Compound  Symmetry  Method  net magnetization [μB/atom]
Fe14CoNi  Pm-3m  PBE  2.2